α-cristobalite SiO₂(101) with 4.9 Q³ silanols/nm², C atom (bonded to 3 H and Al; C-Al 1.96 Å) of intact adsorbed AlMe2Cl, coverage = 0.61/nm2 by r²SCAN on r²SCAN+rVV10 geometries => C Bader charge (ground state) -0.70 e, Bader charge on core-ionised C, counting the hole's positive charge -1.40 e, core-hole-induced increase in the adsorbate's Bader electron count (overestimates CT) 0.08